[RPBE on rescaled r2SCAN geometries] ScAl (Pm3̄m, no. 221), free-standing [111] nanowire (d = 0.77 nm), 14 atoms per unit cell, composition Al₇Sc₇ (remark: partly reconstructed from the ideal cut): largest local magnetic moment on any atom = 0.40 μB, lowest signed atom-resolved magnetic moment (positive along the largest moment) = -0.35 μB, sum of local magnetic moments per 14-atom cell = 0.16 μB
[RPBE on rescaled r2SCAN geometries] Ta₂N (P3̄m1, no. 164), free-standing [0001] nanowire (d = 1.02 nm), 30 atoms per unit cell, composition Ta₂₀N₁₀ (remark: functionals differ widely on its moments; another spin state competes): largest local magnetic moment on any atom = 0.14 μB, lowest signed atom-resolved magnetic moment (positive along the largest moment) = -0.06 μB, sum of local magnetic moments per 30-atom cell = 0.69 μB
[PBEsol on rescaled r2SCAN geometries] HfN (Fm3̄m, no. 225), freestanding 0.48-nm-thick (110)-oriented thin film, 3-atomic-layer-thick film: largest local magnetic moment on any atom = 0.24 μB, lowest signed atom-resolved magnetic moment (positive along the largest moment) = -0.01 μB, sum of local magnetic moments per 6-atom cell = 0.47 μB
[RPBE on rescaled r2SCAN geometries] RhSi (Pnma), free-standing 1.06 nm diameter [010] nanowire, 20 atoms per repeat, as Rh10Si10 (remark: functionals differ widely on its moments): largest local magnetic moment on any atom = 0.00 μB
[r²SCAN] Rh (Fm3̄m, no. 225), cleavage fracture on a (111) plane decorated with Cu_Rh substitutional defects, Γ_Cu = 4.0 nm⁻² (1 per 4 primitive 2D cells), cell charge q = 0, cleaved between atomic planes spaced by 2.19 Å (remark: r2SCAN probably overstates the clean faces' magnetism): max. atomic magnetic moment (rigid opening displacement δ = 0.65 Å) = 0.38 μB, max. atomic magnetic moment (rigid opening displacement δ = 0.9 Å) = 0.54 μB, max. atomic magnetic moment (rigid opening displacement δ = 1.4 Å) = 0.70 μB, max. atomic magnetic moment (rigid opening displacement δ = 2.2 Å) = 0.79 μB, max. atomic magnetic moment (rigid cleavage, fully separated) = 0.79 μB
[PBEsol] Co (P6₃/mmc, no. 194), (011̄2) cleavage, interlayer spacing 0.97 Å at the cleavage plane: max. atomic magnetic moment (rigid opening displacement δ = 0.15 Å) = 1.68 μB, max. atomic magnetic moment (rigid opening displacement δ = 0.3 Å) = 1.73 μB, max. atomic magnetic moment (rigid opening displacement δ = 0.45 Å) = 1.76 μB, max. atomic magnetic moment (rigid opening displacement δ = 0.6 Å) = 1.79 μB, max. atomic magnetic moment (rigid opening displacement δ = 0.8 Å) = 1.82 μB, max. atomic magnetic moment (rigid opening displacement δ = 1.05 Å) = 1.85 μB
[r²SCAN] Ti in place of Cu at a Σ5 symmetric tilt grain boundary in FCC Cu (boundary plane (310), tilt axis [001]), boundary decorated with one Ti atom per 0.20 nm², elongated along its normal at 0 K with the cross-section held fixed, bicrystal cell of 40 sites, smallest width 3.6 Å, interboundary distance 12 Å: largest atomic magnetic moment (at the highest normal stress) = 0.9 μB
[r²SCAN] Mo3Al (Pm-3n), free-standing 0.74 nm diameter [111] nanowire, 24 atoms per repeat, as Al6Mo18 (remark: magnetic here, unlike the bulk, perhaps spuriously; functionals differ widely on its moments; another spin state competes; another spin state is nearly tied, and may conduct very differently): largest local magnetic moment on any atom = 0.31 μB, lowest signed atom-resolved magnetic moment (positive along the largest moment) = -0.31 μB, sum of local magnetic moments per 24-atom cell = 0.00 μB
[PBEsol on rescaled r2SCAN geometries] Ti (P6₃/mmc, no. 194), free-standing [21̄1̄0] nanowire (d = 0.47 nm), 3 atoms per period: largest local magnetic moment on any atom = 0.47 μB, lowest signed atom-resolved magnetic moment (positive along the largest moment) = 0.42 μB, sum of local magnetic moments per 3-atom cell = 1.35 μB
[r²SCAN] GaN (P6₃mc, no. 186), decohesion at a (101̄0) layer of interstitial copper atoms, wurtzite, 1.51 Cu atoms/nm² (1 per 4 primitive surface cells), charge-neutral supercell, cleaved across an interlayer spacing of 1.84 Å, both faces terminated by Ga and N: max. atomic magnetic moment (rigid opening displacement δ = 2.2 Å) = 0.06 μB, max. atomic magnetic moment (rigid cleavage, fully separated) = 0.08 μB
[PBEsol on rescaled r2SCAN geometries] Cu₂Al₃ (P3̄m1, no. 164), free-standing [21̄1̄0] nanowire (d = 1.16 nm), 30 atoms per unit cell, composition Al₁₈Cu₁₂ (remark: functionals differ widely on its moments): largest local magnetic moment on any atom = 0.00 μB
[r²SCAN] Al₃Zr (I4/mmm, no. 139), free-standing [100] nanowire (d = 0.47 nm), D0₂₃-type, 4 atoms per period along the axis, Al₃Zr (remark: magnetic here, unlike the bulk, perhaps spuriously; functionals differ widely on its moments): largest local magnetic moment on any atom = 0.59 μB, lowest signed atom-resolved magnetic moment (positive along the largest moment) = -0.06 μB, sum of local magnetic moments per 4-atom cell = 0.62 μB
[r²SCAN] SiC (P6₃mc, no. 186), decohesion at a (0001) layer of interstitial hydrogen atoms, 4H, 6.1 H/nm² = 1 H per 2 primitive in-plane cells, charge-neutral supercell, cut across a 1.89 Å gap between atomic planes, Si termination on one face and C on the other: max. atomic magnetic moment (rigid opening displacement δ = 0.9 Å) = 0.08 μB, max. atomic magnetic moment (rigid opening displacement δ = 1.4 Å) = 0.28 μB, max. atomic magnetic moment (rigid opening displacement δ = 2.2 Å) = 0.40 μB
[r²SCAN] TaN (Fm3̄m, no. 225), free-standing [110] nanowire (d = 0.42 nm), 4 atoms per unit cell, composition Ta₂N₂ (remark: magnetic here, unlike the bulk, perhaps spuriously; another spin state competes; another spin state is nearly tied, and may conduct very differently): largest local magnetic moment on any atom = 0.34 μB, lowest signed atom-resolved magnetic moment (positive along the largest moment) = 0.02 μB, sum of local magnetic moments per 4-atom cell = 0.72 μB
[PBEsol on rescaled r2SCAN geometries] Ag (Fm3̄m, no. 225), freestanding 0.71-nm-thick (111)-oriented thin film, 3 atomic planes, ordered array of 6.9 N adatoms per nm² on the upper surface: largest local magnetic moment on any atom = 0.00 μB
[PBEsol on rescaled r2SCAN geometries] Al3Ir (P63/mmc), free-standing 0.77 nm thick (0001) film, 6 atomic layers, both faces Al-terminated and cut 1.32 Å above the next Al/Ir layer: largest local magnetic moment on any atom = 0.09 μB, lowest signed atom-resolved magnetic moment (positive along the largest moment) = -0.09 μB, sum of local magnetic moments per 8-atom cell = 0.00 μB